Calculated properties

1. zinc-blende ZnS in F-43m: optB86b-vdW mass density 4.10 g cm⁻³, decomposition energy (negative if stable) -502 meV per atom [experiment: density 4.1 g/cm³ (β (cubic), theoretical density)]